First-principles data

Crystal & Case & Theory & Remark & Stable charge q between the valence and conduction band edges of a-In$_3$GaZn$_2$O$_8$ [e] \\
\hline
O-vacancy defect near the interface of an amorphous Al$_2$O$_3$ film on amorphous In$_3$GaZn$_2$O$_8$ & distance to interface 2 = 3.2 Å, in a-Al$_2$O$_3$, Al coordination number 3 & TASK & one site in one model; shallow levels aren't counted; a nearby site is lower; a lower state of another sort isn't counted; a lower structure may be missing & 2 \\